According to DD-RSH-CAM, the point defect Ag$_{\mathrm{Mo}}$ in alpha-molybdenum ditelluride (remark: this charge state isn't settled) has a shortest Ag–Te bond length, q = -2 of 2.67 angstrom, a displacement of Ag from the lattice site in charge state -2 of 0.57 angstrom, a shortest Ag–Te bond length, q = -4 of 2.66 angstrom and a displacement of Ag from the lattice site in charge state -4 of 0.58 angstrom.